Compound, Symmetry, Case, Functional, Remark, Substitution energy [eV]
Sc₂PBi, P6₃/mmc, "Sn_Bi defect, substitution level 1/8", vdW-DF2, doubtful: it includes the strain energy of another functional's geometry, 0.36
L21 AlCo₂Ti, -, "Pt_Co defect, substitution level 1/16", LDA, doubtful: it includes the strain energy of another functional's geometry, -0.28
CaTi2O4-type Al₂MgO₄, -, "Ni_Al defect, substitution level 1/20", LDA, doubtful: it includes the strain energy of another functional's geometry, 6.14
ZrAgZn2, Fm-3m, "Al substituting for Zn, 1 in 16", HSE06, -, 0.00
GaAuTe₂, P1, "Bi_Te defect (site 1 of 4), substitution level 1/12", LDA, doubtful: it includes the strain energy of another functional's geometry, 0.48
Mo6TlS8, R-3, "Cl substituting for S (3-fold site), 1 in 16", PET-OMAD-S (machine-learned potential), -, -0.25
Ba₄GeTeI₂, P2/m, "N_Ge defect, substitution level 1/4", MACE-MPA-0 (machine-learned potential), -, 0.51
Cs2NaLi3As2, Pm, "Sr substituting for Na, 1 in 4", vdW-DF-cx, doubtful: it includes the strain energy of another functional's geometry, 0.25
211 MAX phase AlNb₂C, -, "Li_Al defect, substitution level 1/8", PET-OMat-S (machine-learned potential), -, 1.48
Ba7Sr4Ca, P-3m1, "Y substituting for Sr (site 1 of 2), 1 in 16", PBEsol, doubtful, 0.82
Ti4SnSiN2, P-6m2, "B substituting for N, 1 in 8", r2SCAN-L, doubtful: it includes the strain energy of another functional's geometry, 2.08
Ga₂In₄N₅As, P1, "Si_Ga defect (4-fold site), substitution level 1/4", PET-OMAD-S (machine-learned potential), -, -0.42
BaScAgS2Se, Cmcm, "Mg substituting for Ag, 1 in 6", AM05, doubtful: it includes the strain energy of another functional's geometry, -1.24
PdPt2Sb2, R-3m, "In substituting for Sb, 1 in 14", optB88-vdW, doubtful: it includes the strain energy of another functional's geometry, 0.14
MoTaS₃Se, R3m, "Te_Se defect, substitution level 1/4", r2SCAN+SOC, doubtful: it includes the strain energy of another functional's geometry, 0.76
Zn₂AuCa₂As₃, P6₃/mmc, "P_As defect (3-fold site), substitution level 1/18", MACE-MPA-0 (machine-learned potential), -, -0.10
ZrW4O12, I4/mmm, "Mo substituting for W, 1 in 8", PBEsol, -, 0.21
AgAs₂, P2₁/c, "Au_Ag defect, substitution level 1/8", r2SCAN, -, 0.05
Rh₉Sc₂La, C2/m, "Ni_Rh defect (12-fold site), substitution level 1/27", SevenNet-l3i5 (machine-learned potential), -, -0.04
Hf₂MgC, R3m, "Cl_C defect, substitution level 1/7", HSE06, -, 1.84
Sc3ZrGe2C2, P3m1, "Ti substituting for Zr, 1 in 4", HSE06, -, 0.10
GaIn₅P₃As₃, Pmm2, "Te_P defect (site 3 of 3), substitution level 1/6", PBEsol, doubtful, 0.58
2H-TaS₂, P6₃/mmc, "Sn_Ta defect, substitution level 1/8", optB88-vdW, doubtful: it includes the strain energy of another functional's geometry, 4.10
GaTi₈C₄, C2/m, "Sc_Ti defect (site 2 of 2), substitution level 1/16", PBEsol, doubtful: it relaxed to a cell whose proportions differ from the given one's by over 8%, 0.35
ZnLiPO₄, I4̄, "Ge_P defect, substitution level 1/5", HSE06, doubtful: it includes the strain energy of another functional's geometry, 6.40
Ti6C5F, C2/m, "O substituting for C (site 2 of 3), 1 in 20", HSE06, -, -3.08
MoSc₆As₂, P6̄2m, "Mn_Sc defect (12-fold site), substitution level 1/18", r2SCAN, -, 0.64
ZrHf₄S₅Se₅, P3m1, "Te_S defect (site 2 of 5), substitution level 1/15", HSE06+D3(BJ), doubtful: it includes the strain energy of another functional's geometry, 1.44
WMoRuNi, Pmm2, "Fe substituting for Mo, 1 in 8", r2SCAN, -, 0.69
SiC₂N₄, Pn3̄m, "Be_C defect, substitution level 1/16", r2SCAN, -, 2.71
Y₆Si₂SbTe₃, P1̄, "Ga_Si defect, substitution level 1/6", PET-OMAD-S (machine-learned potential), -, 0.94
TaHfK₂O₆, Fm3̄m, "Sr_K defect, substitution level 1/8", SG4, -, -4.56